First-principles data

* YLaLi2S4 (space group I-4m2): PBEsol harmonic mean of the directional hole effective masses 1.061 mₑ
* Cl (space group Pbca), external pressure of 6 GPa: rVV10 (remark: doubtful: it relaxed to a cell whose proportions differ from the given one's by over 8%) harmonic mean of the directional hole effective masses 1.413 mₑ
* Ga2Al2As3Sb (space group R3m): MS2 harmonic mean of the directional hole effective masses 0.219 mₑ
* HgI (space group I4/mmm), external pressure of 2 GPa: rev-vdW-DF2 harmonic mean of the directional hole effective masses 0.367 mₑ
* HgYCsSe3 (space group Cmcm): vdW-DF-C09 harmonic mean of the directional hole effective masses 0.439 mₑ
* AlCoLa2O6 (space group R-3): LDA harmonic mean of the directional hole effective masses 3.102 mₑ
* Ga5Al3TeSe7 (space group P3m1), at 1.5 GPa: r2SCAN+D3(BJ) harmonic mean of the directional hole effective masses 0.279 mₑ
* chalcopyrite AgInS2 (space group I-42d), -1% uniaxial strain along [110]: r2SCAN harmonic mean of the directional hole effective masses 0.358 mₑ, E(ε) − E(0) 0.373 meV/atom, axial stress under uniaxial loading (tensile positive) -0.496 GPa
* HgMgGe2P4 (space group I-4), +2.4% [001] uniaxial strain, lateral dimensions fixed: WC harmonic mean of the directional hole effective masses 0.280 mₑ
* CO2 (space group C2/c), at 1.5 GPa: EV93 harmonic mean of the directional hole effective masses 3.127 mₑ
* Sn2Mg2P3As (space group C2): MN15-L harmonic mean of the directional hole effective masses 0.347 mₑ
* K2SiS3 (space group C2/m): TPSS (remark: doubtful) harmonic mean of the directional hole effective masses 2.403 mₑ
* Hg2Zn3MgS2Se4 (space group Cm): TM harmonic mean of the directional hole effective masses 0.260 mₑ
* CaAgTeF (space group P4/nmm), -0.5% uniaxial strain along [001]: HSE06 (remark: doubtful) harmonic mean of the directional hole effective masses 0.577 mₑ
* CaSrSc4O8 (space group P-31m): PBEsol (remark: doubtful) harmonic mean of the directional hole effective masses 2.664 mₑ
* Al4CO4 (space group Cmc21), +0.5% uniaxial strain parallel to [001]: r2SCAN+D4 (remark: doubtful) harmonic mean of the directional hole effective masses 5.174 mₑ